crystal; system; theory; remark; isotropic ¹⁴N hfcc [MHz]; ¹⁴N anisotropic hyperfine constant b (A∥ = a + 2b) [MHz]; e²Qq/h (¹⁴N) [MHz]; spin-up minus spin-down electron count in the atom's Voronoi cell [electrons]
h-boron nitride; complex formed by Be replacing B and Si replacing B, at the measured lattice, charge -1, spin 1/2, about C1 symmetry, nucleus: N with 3 B at 1.44 to 1.45 Å, 3.78 Å from the atom with the most spin; PBEsol on HSE06 geometries; this charge is never the stable one; 2.64; 0.38; 0.12; 0.011